First-principles data

crystal, symmetry, case, functional, result
InCuY₄, No. 11, "(110) face, 8.3 Å film", r2SCAN meta-GGA, density of states within about 0.2 eV of the Fermi energy 0.905 states/eV per atom
PdTi₅, No. 65, "(100) face, 8.7 Å film", DFT (PBEsol), density of states within about 0.2 eV of the Fermi energy 1.523 states/eV per atom
NiCu₃Ca₄Si₈, No. 12, -, HISS, mean atomic volume 18.1 Å^3/atom
zinc gallate, No. 74, -, HSE06 hybrid DFT, computed maximum gap around the Fermi energy 3.379 eV; computed HOMO-LUMO gap 3.379 eV